Calculated properties

## CuO12V5 [C2]
r2SCAN meta-GGA results
shear modulus: 32 GPa
Young's modulus: 84 GPa

## GaNaTe2 [I4/mcm]
r2SCAN+rVV10 results
shear modulus: 10 GPa
Young's modulus: 28 GPa

## GaTi3Zn2 [Cmmm]
DFT (PBEsol) results
shear modulus: 54 GPa
Young's modulus: 142 GPa

## Fe4Pt5Zn [P4/mmm]
r2SCAN meta-GGA results
shear modulus: 86 GPa
Young's modulus: 227 GPa

## Ac3CoO6 [Cmc21]
r2SCAN meta-GGA results
shear modulus: 38 GPa
Young's modulus: 102 GPa

## GeSc2Se4 [Fd-3m]
r2SCAN+rVV10 results
shear modulus: 8 GPa
Young's modulus: 24 GPa

## KOTl [C2/m]
r2SCAN+rVV10 results
shear modulus: 15 GPa
Young's modulus: 39 GPa

## CdGa4SSb4 [I-4]
r2SCAN meta-GGA results
shear modulus: 28 GPa
Young's modulus: 71 GPa

## MgCl2·H2O [Pnma]
r2SCAN+rVV10 results
shear modulus: 8 GPa
Young's modulus: 21 GPa

## Hg2CdSe3 [Imm2]
r2SCAN meta-GGA results
shear modulus: 14 GPa
Young's modulus: 39 GPa

## SrGa2B2O7 [Cmcm]
r2SCAN+rVV10 results
shear modulus: 40 GPa
Young's modulus: 105 GPa

## As4Ga2MgSn [I-42m]
r2SCAN meta-GGA results
shear modulus: 33 GPa
Young's modulus: 85 GPa